Calculated properties

formula  symmetry  case  functional  remark  result
Si36N22C28H54 model of a-SiCN:H at 39 at% H  -  reaction Si-C + NH3 → Si-NH2 + H-C of one molecule with one Si-C bond, single representative site, bond length 1.85 Å, nearest neighbors 1 H, 1 N and 2 C for the attacked Si and 1 H and 3 Si for the leaving C, whose other bonds lie at 106°, 110° and 116° to the breaking bond  r2SCAN on r2SCAN+rVV10 geometries  not checked against measurements; the glass is a bond-switching model  initial-state energy (molecule next to the bond) referenced to the free gas and the bare glass -0.14 eV
POF3* decomposition into PF3* and O* on iridium (111) precovered with 2.9 PF3 nm⁻²  -  simulation cell of 1.03 nm² in the surface plane  RPBE//rev-vdW-DF2  not checked against measurements  surface reaction energy ΔE, each adsorbate in its own cell -0.81 eV
bare (110) face of molybdenum  -  reaction [C4H9S]* + SiH3(NiPr2) → NiPr2* + [C4H9S]SiH3 (SiH3(NiPr2) = (diisopropylamino)silane) at a full inhibitor layer of butanethiol (bound by BuSH → C4H9S* + ½ H2; 5.9 per nm²), supercell area 1.54 nm², p_gas = 10 Pa  transition-state theory on r2SCAN+rVV10  not checked against measurements; from a constrained structure, not a true saddle; the final products' energy is unknown; with estimated vibrations  log10 of net reaction events per site per second at 150 °C, disregarding competing reactions -85.3; log10 of net reaction events per site per second at 250 °C, disregarding competing reactions -69.4; log10 of net reaction events per site per second at 350 °C, disregarding competing reactions -58.5
pair of neutral Ni and Nb atoms in vacuum  -  state: lowest found, energy reference: free atoms  scalar-relativistic PBE0  not checked against measurements  V(r = 0.6 Å) 1003.6 eV; V(r = 0.7 Å) 538.6 eV; V(r = 0.8 Å) 300.7 eV; V(r = 0.9 Å) 175.1 eV; V(r = 1 Å) 104.6 eV; V(r = 1.1 Å) 62.61 eV
silicon  -  Cr_i–Al_Si pair, charge 0, spin 5/2, about C3v symmetry, nucleus: Si with 4 Si at 2.35 to 2.36 Å, 4.56 Å from the atom with the most spin, mean of 3 alike  DD-PBE0 on HSE06 geometries  -  site spin magnetisation (Voronoi-cell integration) 0.010 electrons
Zr2Al2O7 (amorphous)  -  reaction Zr-O + H2O → Zr-OH + H-O of one molecule with one Zr-O bond, attack at Zr in 8-fold O coordination, breaking a typical 2.28 Å bond to O, which has 2 Al and 2 Zr nearest neighbors and bond angles of 99°, 102° and 135° with that bond  r2SCAN+rVV10  not checked against measurements; a learned potential made the glass; other bonds change too; the search is unsure in glasses with a metal  initial-state energy (molecule next to the bond) referenced to the free gas and the bare glass 1.81 eV
indium gallium zinc oxide  R3m  point defect Ca_In, ordered structure, charge state -1, phonon-carrier scattering neglected, directionally averaged  r2SCAN + T-matrix and Boltzmann transport  this method missed its lab check on dopants that give free carriers; the defect's scattering is probably a little low; the real, disordered material conducts heat much less well  κ_ph (T = 300 K, n_def = 1 × 10¹⁷ cm⁻³) 24.8 W/mK; lattice thermal conductivity at 300 K for a defect concentration of 1 × 10¹⁸ cm⁻³ 24.7 W/mK; phononic thermal conductivity at 300 K with 1 × 10¹⁹ defects per cubic centimetre 24.5 W/mK; lattice thermal conductivity at 300 K for a defect concentration of 1 × 10²⁰ cm⁻³ 23.0 W/mK; lattice part of the thermal conductivity at 300 K with 1 × 10²¹ defects per cm³ 16.4 W/mK
bare (0001) face of ruthenium  -  reaction thiophene → C4H4S* (with its ring open), lateral cell area: 1.01 nm²  r2SCAN+rVV10  -  transition-state Bader charge of the reacting Ru atom 0.11 e; transition-state Bader charge of the reacting S atom -0.02 e; transition-state Bader charge of the reacting C atom -0.24 e
bare W(110) versus methylated amorphous SiO2 (a model of SiOCH), with 2.8 Si-CH3 and 1.4 OH per nm²  -  initial uptake of bis(ethylcyclopentadienyl)ruthenium with no inhibitor, precursor at 10 Pa  transition-state theory on rev-vdW-DF2//r2SCAN+rVV10 (no better than guessing on published processes)  this method missed its lab check on sticking probabilities; first steps on ideal surfaces, not a film's selectivity; one patch of a glass that a learned potential made; the slab may have a lower form; this approach missed its lab check on selectivity; uptake on SiOCH may be too high; uptake on W(110) may be too high  log10 of the uptake rate ratio of W(110) to SiOCH at 250 °C 17.8; log10 of the uptake rate ratio of W(110) to SiOCH at 350 °C 15.0
α-aluminium oxide  R-3c  point defect Cr_Al, N↑ − N↓ equivalent to 2 μB at q = +1 and 3 μB at q = 0  HSE06  -  mass-weighted displacement ΔQ between charge states +1 and 0 0.94 amu^½ Å; max. atomic displacement, +1/0 0.09 Å
amorphous Al2O3 on amorphous InGa3Zn2O8  -  model's 5 O atoms bonded to two Ga and one Al in the amorphous InGa3Zn2O8 in a stack  PBEsol on HSE06 geometries  atoms' shifts narrowly missed their lab check; one small model of the interface  mean initial-state O 1s BE shift vs. the mean line inside the a-InGa3Zn2O8 -0.25 eV; lowest initial-state contribution to the oxygen 1s chemical shift from the mean peak position inside the amorphous InGa3Zn2O8 -0.75 eV; O 1s ΔBE_max (initial state, vs. a-InGa3Zn2O8 interior mean) 0.32 eV
non-crystalline In–Ga–Zn oxide with [In]:[Ga]:[Zn] = 4:1:1  -  O atom (bonded to 3 In; 2.52 Å from the defect) at an O vacancy holding one H (charge -1; as H on metal; the missing O was bonded to 4 In; nearest metals In at 1.8 Å, In at 2.0 Å, In at 2.6 Å, In at 2.8 Å and In at 3.4 Å)  LAK on r2SCAN geometries  such values missed their lab check; a learned potential made the glass; it may ionize in a larger cell; metals trap two of the electrons, and in HSE06 such forms are almost never as stable as charge +1  C_Q (e²qQ/h) of ¹⁷O 4.38 MHz